| formula | space group | system | observed | method | remark | result |
|---|---|---|---|---|---|---|
| Cd3HgS3Te | Pc | - | - | GGA-PBEsol | - | bulk modulus 55 GPa |
| AuAgIn4 intermetallic | P4/mmm | - | - | BEEF-vdW | - | average volume per atom 26.5 Å^3/atom |
| Co2In3 intermetallic | P-3m1 | - | - | r2SCAN+SOC | - | magnetization M 0.43 Bohr magnetons per atom |
| In4TeSeS2 | R3m | - | - | HSE06+D3(BJ) | - | heat of formation -0.57 eV per atom |
| Nowotny–Juza lithium zinc nitride | - | -1% uniaxial strain along [111] | unstrained LiZnN (antifluorite type, F-43m): density 4.61 g/cm³; unstrained LiZnN (C1_b, F-43m): a = 4.877 Å (ordered) | GGA-PBEsol | - | lattice parameter a 4.851 Å; density 5.022 g/cm3; avg. NN distance r_NN 2.083 Å; min. Zn–1NN distance 2.086 Å; distance from Zn to its farthest first-shell neighbor 2.105 Å; average strain perpendicular to the loading direction 0.253 % |
| Zr3GeO8 | P-43m | on the lattice of Zr3SnO8 | - | GW (G0W0@LDA) | - | calculated energy gap 5.52 eV |
| CdSiN2 | I-42d | -2.4% biaxial strain in the (001) plane | - | GGA-PBEsol | - | lowest Γ-point phonon frequency excluding acoustic modes (imaginary reported as negative) 125.8 1/cm; average ε_∞ 5.733; n_∞ (orientational average) 2.394; linear birefringence (e-ray index minus o-ray index) -0.067 |
| GaAlNSb | Pmn21 | - | - | MACE-MPA-0 (machine-learned potential) | doubtful: it relaxed to a cell whose proportions differ from the given one's by over 8% | heat of formation -0.18 eV per atom |
| rutile-type tungsten dioxide | - | - | - | r2SCAN meta-GGA | - | DOS within ~0.2 eV of E_F 0.244 states/eV per atom; ħω_p (directional average) 4.028 eV; intraband plasma frequency ω_p (E ∥ ab) 3.212 eV; c-axis unscreened plasma energy 5.296 eV; ρ_0λ averaged over transport directions 17.87 10⁻¹⁶ Ω m²; bulk resistivity × MFP, basal plane 21.08 10⁻¹⁶ Ω m² |
| Al2TeSe | R3m | - | - | PBEsol+D3 | - | elastic stiffness coefficient c13 14.60 GPa; elastic stiffness coefficient c33 41.74 GPa; elastic stiffness coefficient c44 10.77 GPa; ν_VRH 0.262 |
| La4C4SO3 | Cm | - | - | GGA-PBEsol | doubtful | m_e* 1.85 m₀ |
| BaCa2Zn2 | Cmmm | - | - | HSE12s | - | DOS within ~0.2 eV of E_F 0.702 states/eV per atom |